Computed values

According to HSE06 hybrid DFT, Ru4NiPd3Si4 (I-42m) has a theoretical electronic band gap of 0.00 eV.

At the HSE06 hybrid DFT level, SrCaO2 (R-3m) shows a theoretical min. direct gap of 5.157 eV.

According to DFT (PBEsol), Sr3La3P3Te2Se (Cm, No. 8) (remark: doubtful) has an orientationally averaged electronic relative permittivity ε_r,∞ of 9.413 and a directionally averaged long-wavelength refractive index of 3.068.

At the DFT (PBEsol) level, KYIn2I5Cl (P1, No. 1) shows a polycrystalline longitudinal sound velocity of 1.963 km/s, a polycrystalline transverse sound velocity of 0.821 km/s and a Debye temperature from elastic wave velocities of 79.42 K.